Simulation summary

Ta₃Ge (space group P4/nmm) / r2SCAN / total magnetic moment per atom: 0.0 μB per atom
MoN2 (space group P63/mmc) / r2SCAN+rVV10 / total magnetic moment per atom: 0.0 μB per atom
TlCa15YSi7O32 (space group Pm) / PBE0 / total magnetic moment per atom: 0.0 μB per atom
ordered Cs₀.₅Li₀.₅BC₇ (space group Amm2) / PBEsol / total magnetic moment per atom: 0.0 μB per atom
Sn₂ZrN₄ (space group P4₁22) / r2SCAN+rVV10 / total magnetic moment per atom: 0.0 μB per atom
HfCdN₂ (space group R-3m) / r2SCAN+rVV10 / total magnetic moment per atom: 0.0 μB per atom
CdIn2Zr2S8 (space group C2221) / r2SCAN+rVV10 / total magnetic moment per atom: 0.0 μB per atom
Sr₃Rb₂Si₄Te₄O₂₄ (space group R-3) / r2SCAN+rVV10 / total magnetic moment per atom: 0.0 μB per atom
BaO (space group P4/nmm) / r2SCAN / total magnetic moment per atom: 0.0 μB per atom
Ga2TaSbO8 (space group C2/c) / r2SCAN / total magnetic moment per atom: 0.0 μB per atom
ThB₂O₅ (space group P3₁21) / r2SCAN / total magnetic moment per atom: 0.0 μB per atom
TlIO₇Se (space group P2₁) / r2SCAN+rVV10 / total magnetic moment per atom: 0.0 μB per atom
InS (space group Cm) / PBEsol / total magnetic moment per atom: 0.0 μB per atom
GaInZnO₄ (space group P2/m) / r2SCAN / total magnetic moment per atom: 0.0 μB per atom
SnMo₂₆ (space group Im-3m) / r2SCAN / total magnetic moment per atom: 0.0 μB per atom
HfAg₂Rb₂Te₄ (space group P4₂/mcm) / r2SCAN / total magnetic moment per atom: 0.0 μB per atom
FeB (space group Pnma) / PBEsol / total magnetic moment per atom: 0.6 μB per atom [experiment: saturation moment per atom 0.56 μB (extrapolated to 0 K)]
KLaO2 (space group R-3m) / r2SCAN / total magnetic moment per atom: 0.0 μB per atom
SrThNi4Ge2As2 (space group P4/mmm) / r2SCAN / total magnetic moment per atom: 0.0 μB per atom
(H₃O)Ti₂O₃(HF)F₃·2H₂O (space group P-1) / r2SCAN+rVV10 / total magnetic moment per atom: 0.0 μB per atom
InLa₃Se₆ (space group Cmc2₁) / r2SCAN+rVV10 / total magnetic moment per atom: 0.0 μB per atom
Ir₈Ta₅Ti₃Li₃Si₈ (space group Pmm2) / r2SCAN / total magnetic moment per atom: 0.0 μB per atom
Pa₂NiO₆ (space group P321) / r2SCAN+U (remark: the magnetic order is undecided) / total magnetic moment per atom: 0.1 μB per atom
GaB₃₁N₃₂ (space group P-43m) / r2SCAN / total magnetic moment per atom: 0.0 μB per atom
TiVCo2SnBi (space group P-4m2) / r2SCAN / total magnetic moment per atom: 0.0 μB per atom
Nb₃KO₈ (space group Pmmn) / HSE06 / total magnetic moment per atom: 0.0 μB per atom
Mg₄CuO₅ (space group I4/m) / r2SCAN+U / total magnetic moment per atom: 0.0 μB per atom
TcMo₇Zn₂₃CuN₃₂ (space group Cm) / r2SCANh / total magnetic moment per atom: 0.0 μB per atom
MoHfO₅ (space group C2/c) / r2SCAN / total magnetic moment per atom: 0.0 μB per atom
Co₂ZrScSi₂ (space group Pmc2₁) / r2SCAN / total magnetic moment per atom: 0.0 μB per atom
Zn₃O₂F₂ (space group F-43m) / HSE06 / total magnetic moment per atom: 0.0 μB per atom
CdAg₄Ge₂S₇ (space group Cc) / r2SCAN / total magnetic moment per atom: 0.0 μB per atom